Calculated properties

With mTASK, we obtain for ScAl6GaP8 in P3m1 a hole mass (harmonic mean over directions) of 0.458 m_e.
With GLLB-SC, we obtain for carbon dioxide phase III (-1.2% uniaxial strain along [100]) a hole mass (harmonic mean over directions) of 3.428 m_e.
Calculations on PbGe2Br6 in C2/m, no. 12 with vdW-DF-cx (remark: doubtful: the cells may differ in a second way, such as a distortion that only some of them made, so their differences needn't come from the stated change) yield a hole mass (harmonic mean over directions) of 4.553 m_e.
Calculations on C2N2O6S2 in C2/c, no. 15 with r2SCAN+D3(BJ) (remark: doubtful) yield a hole mass (harmonic mean over directions) of 9.205 m_e.